First-principles data

Within r2SCAN+rVV10, the In6S7(101)/rhombohedral InSe(0001) interface is found to have an ideal work of separation of 0.211 J/m^2, a shortest interfacial contact distance of 3.18 angstrom and a potential step due to the interface dipole of 0.318 eV.

Within r2SCAN+rVV10, the SrAs(10-10)/CuGaSe2(101) interface is found to have an ideal work of separation of 1.02 J/m^2, a shortest interfacial contact distance of 2.42 angstrom and a potential step due to the interface dipole of -2.38 eV.

Within r2SCAN+rVV10 with HSE06 band edges, a MgWO4(110)/InP(110) heterostructure is found to have a valence-band edge of MgWO4 above that of InP of -3.06 eV and a conduction-band edge of MgWO4 above that of InP of 0.372 eV.

the Ti2InN(0001)/Si(100) interface was studied in r2SCAN+rVV10 (remark: this method failed a lab check: work of separation), where its ideal work of separation equals 3.76 J/m^2.